Calculated properties

Within GFN1-xTB (tight binding), SnZr2MoS8 (space group C2/m) is found to have a DOS near E_F (about ±0.4 eV) of 0.426 states/eV per atom.

Within DFT (PBEsol), Zr_Hf in Hf2Zn (space group I4/mmm) (1-in-18 replacement) is found to have a DOS near E_F (about ±0.4 eV) of 0.752 states/eV per atom.